HSE run on BaAu2GeSe4 [I222] finished: theoretical Eg^dir = 1.48 eV, theoretical band-gap energy (incl. SOC) = 1.45 eV, density ρ = 6.63 g/cm^3, ΔE vs. competing phases = -23 meV/atom
r²SCAN+U run on monoclinic AlWO4 [C2/m, #12] finished: K0 = 265 GPa